Formula	Symmetry	Case	Method	Remark	Result
MgCd2SSe2	No. 156	-	PET-OMat-S (machine-learned potential)	-	lowest zone-center optical phonon frequency (negative if imaginary) 45.07 cm⁻¹
K2LiAlH6	Fm-3m	+0.8% biaxial strain in the (001) plane	r2SCAN+D3(BJ)-ATM	without LO-TO splitting	highest Γ-point phonon frequency 1530 cm⁻¹
ZnHfN2	I-42d	-	GW (G0W0@HSE06)	-	computed band gap 3.41 eV
V4AlZn5	No. 1	-	WC	doubtful: it includes the strain energy of another functional's geometry	ΔE_mix vs. C2/m V2Al3 and C2/m V2Zn3 -3.696 meV per atom
Heusler NbRu2Al	-	-	PBEsol	-	N(E) within ~0.2 eV of E_F 0.082 states/eV per atom; Drude ħω_p (rms average over x, y and z) 1.604 eV; bulk resistivity × MFP, directional mean 81.98 10⁻¹⁶ Ω m²
orthorhombic chromium monoboride	-	[001], [010] shear strain component = +1.5%	HSE06	-	N(E) within ~0.2 eV of E_F 0.411 states/eV per atom; mean Fermi speed 4.959 10⁵ m/s; E(ε) − E(0) 1.432 meV per atom; shear stress component 3.768 GPa
La2AuSb	No. 123	-	HSE06	-	computed band gap 0.00 eV
LuBrI2	P21/m	-	rVV10	-	volume 36.4 A^3/atom
LaSc2O4I	No. 123	-	PBEsol	-	volume 16.7 A^3/atom
SrGaAlTe2S2	No. 30	-	r2SCAN+D3(BJ)-ATM	-	volume 28.4 A^3/atom
Ga3AlPSb3	R3m	-	HSE06	-	computed band gap 0.00 eV
Cd5MgS4Se2	No. 25	-	r2SCAN	-	volume 26.0 A^3/atom
LaCoAs	No. 109	same cell size and shape as LaRhAs	PBEsol	-	magnetic moment 0.11 μB per atom
ordered Ta2.5Nb1.5Pt	No. 38	-	PET-MAD-S 1.6 (machine-learned potential)	-	volume 17.4 A^3/atom
AlBN2	No. 26	P = 4 GPa	WC	-	computed band gap 3.93 eV
BaZn2BiP	No. 22	-	r2SCAN+SOC	doubtful: it includes the strain energy of another functional's geometry	ΔE_mix vs. I4/mmm BaZn2Bi2 and I4/mmm BaZn2P2 78.20 meV per atom